| formula | case | theory | highest occupied molecular orbital (HOMO) energy at r = 0.1 Å [eV] | highest occupied molecular orbital (HOMO) energy at r = 0.125 Å [eV] | highest occupied molecular orbital (HOMO) energy at r = 0.15 Å [eV] | highest occupied molecular orbital (HOMO) energy at r = 0.2 Å [eV] | highest occupied molecular orbital (HOMO) energy at r = 0.25 Å [eV] | highest occupied molecular orbital (HOMO) energy at r = 0.3 Å [eV] |
|---|---|---|---|---|---|---|---|---|
| isolated N⁰–Ca⁰ atom pair | lowest electronic state identified | scalar-relativistic r²SCAN | -3.06 | -2.33 | -2.02 | -2.06 | -2.27 | -4.22 |